Calculated properties

r²SCAN predicts that cobalt aluminide (Pm-3m, #221) (uniaxial strain ⊥ (100), zero transverse strain) (remark: run without spin, though a magnetic state lies lower at the highest stress) has a strain energy at 18% tensile strain of 234.4 meV per atom, a strain energy at 21% tensile strain of 299.7 meV per atom, a strain energy at 24% tensile strain of 368.6 meV per atom and a strain energy at 27% tensile strain of 440.1 meV per atom.

r²SCAN gives beryllium (P63/mmc, #194) (under [2-1-10] uniaxial tensile stress) a strain energy at 13.8% tensile strain of 96.0 meV per atom and a strain energy at 14.4% tensile strain of 102.3 meV per atom.

r²SCAN predicts that an ordered alloy formed by replacing 1 out of every 16 Ge atoms with Si in germanium (Fd-3m, #227) (neutral Ge15Si supercell, space group R3m, uniaxial tension along [111], all other stress components relaxed) has a strain energy at 15% tensile strain of 186.7 meV per atom, a strain energy at 17.5% tensile strain of 238.0 meV per atom and a strain energy at 20% tensile strain of 289.2 meV per atom.

r²SCAN gives hafnium mononitride (Fm-3m, #225) (pure shear stress on the (110) plane in the [1-10] direction) a deformation energy (1.4% strain in shear) of 1.9 meV per atom, a deformation energy (3.5% strain in shear) of 11.4 meV per atom and a deformation energy (7% strain in shear) of 43.9 meV per atom.

r²SCAN predicts that gallium(III) nitride (F-43m, #216) (under [100] uniaxial tensile stress) has a strain energy at 1% tensile strain of 0.6 meV per atom, a strain energy at 2.5% tensile strain of 4.0 meV per atom, a strain energy at 5% tensile strain of 16.6 meV per atom, a strain energy at 7.5% tensile strain of 38.5 meV per atom, a strain energy at 10% tensile strain of 69.9 meV per atom and a strain energy at 12.5% tensile strain of 111.4 meV per atom.

r²SCAN gives niobium metal (Im-3m, #229) (pure shear stress on the (110) plane in the [1-10] direction) a deformation energy (1.4% strain in shear) of 0.7 meV per atom and a deformation energy (3.5% strain in shear) of 4.0 meV per atom.

r²SCAN predicts that Mo3Al (Pm-3n) (Cr3Si-type structure, in tension along [100], other stresses relaxed) has a strain energy at 1% tensile strain of 1.8 meV per atom, a strain energy at 2.5% tensile strain of 10.8 meV per atom, a strain energy at 5% tensile strain of 41.0 meV per atom, a strain energy at 7.5% tensile strain of 87.4 meV per atom, a strain energy at 10% tensile strain of 147.0 meV per atom and a strain energy at 12.5% tensile strain of 217.1 meV per atom.

r²SCAN predicts that cadmium telluride (F-43m, #216) (uniaxial strain ⊥ (100), zero transverse strain) (remark: past the first instability in r2SCAN) has a strain energy at 45% tensile strain of 760.9 meV per atom, a strain energy at 48% tensile strain of 838.6 meV per atom, a strain energy at 51% tensile strain of 916.4 meV per atom, a strain energy at 54% tensile strain of 994.0 meV per atom and a strain energy at 57% tensile strain of 1070.7 meV per atom.

r²SCAN predicts that aluminium phosphide (F-43m, #216) (under [111] uniaxial tensile stress) has a strain energy at 1% tensile strain of 1.1 meV per atom, a strain energy at 2.5% tensile strain of 6.5 meV per atom, a strain energy at 5% tensile strain of 25.2 meV per atom, a strain energy at 7.5% tensile strain of 55.2 meV per atom, a strain energy at 10% tensile strain of 95.1 meV per atom and a strain energy at 12.5% tensile strain of 142.9 meV per atom.

r²SCAN predicts that zinc(II) sulfide (P63mc, #186) (wurtzite phase, under pure shear stress on the (0001) plane in the [1-100] direction) has a deformation energy (1.4% strain in shear) of 0.3 meV per atom, a deformation energy (3.5% strain in shear) of 2.2 meV per atom, a deformation energy (7% strain in shear) of 8.8 meV per atom, a deformation energy (10.5% strain in shear) of 19.6 meV per atom, a deformation energy (14% strain in shear) of 34.4 meV per atom and a deformation energy (17.5% strain in shear) of 52.8 meV per atom.

GGA-PBEsol gives Co (P63/mmc) (in hydrostatic tension) an E_strain at 0.8% mean linear strain of 4.6 meV per atom, an E_strain at 2% mean linear strain of 26.9 meV per atom, an E_strain at 4% mean linear strain of 99.1 meV per atom and an E_strain at 6% mean linear strain of 206.8 meV per atom.

r²SCAN predicts that beryllium telluride (F-43m, #216) (pure shear stress on the (111) plane in the [-1-12] direction) has a deformation energy (1.4% strain in shear) of 0.5 meV per atom, a deformation energy (3.5% strain in shear) of 3.2 meV per atom, a deformation energy (7% strain in shear) of 13.3 meV per atom, a deformation energy (10.5% strain in shear) of 30.5 meV per atom, a deformation energy (14% strain in shear) of 55.4 meV per atom and a deformation energy (17.5% strain in shear) of 87.8 meV per atom.

r²SCAN predicts that an ordered alloy formed by replacing 1 out of every 16 Mo atoms with Ir in molybdenum (Im-3m, #229) (charge-neutral Mo15Ir cell with Pm-3m symmetry, uniaxial tensile loading along [100], all other stress components relaxed to zero) has a strain energy at 12.5% tensile strain of 193.3 meV per atom, a strain energy at 13.8% tensile strain of 221.3 meV per atom and a strain energy at 15% tensile strain of 247.6 meV per atom.

r²SCAN gives an ordered alloy formed by replacing 1 out of every 8 In atoms with Be in indium(III) phosphide (F-43m, #216) (neutral In7BeP8 supercell, space group F-43m, uniaxial tension along [111], all other stress components relaxed) a strain energy at 1% tensile strain of 0.7 meV per atom, a strain energy at 2.5% tensile strain of 4.5 meV per atom, a strain energy at 5% tensile strain of 17.9 meV per atom, a strain energy at 7.5% tensile strain of 39.5 meV per atom, a strain energy at 8.8% tensile strain of 53.0 meV per atom and a strain energy at 10% tensile strain of 67.5 meV per atom.

r²SCAN gives vanadium mononitride (Fm-3m, #225) (pure shear stress on the (110) plane in the [1-10] direction) (remark: in r2SCAN the structure is unstable, or nearly so, even before it's strained; run without spin, though a magnetic state lies lower at the highest stress) a deformation energy (1.4% strain in shear) of 1.3 meV per atom, a deformation energy (3.5% strain in shear) of 7.8 meV per atom, a deformation energy (7% strain in shear) of 30.7 meV per atom, a deformation energy (10.5% strain in shear) of 66.4 meV per atom, a deformation energy (14% strain in shear) of 111.9 meV per atom and a deformation energy (17.5% strain in shear) of 163.5 meV per atom.

r²SCAN predicts that titanium trialuminide (I4/mmm, #139) (D0₂₂, (001)[110] shear, other stress components relaxed) (remark: past the first instability in r2SCAN) has a deformation energy (21% strain in shear) of 197.4 meV per atom, a deformation energy (22.8% strain in shear) of 226.0 meV per atom, a deformation energy (24.5% strain in shear) of 254.6 meV per atom and a deformation energy (28% strain in shear) of 308.8 meV per atom.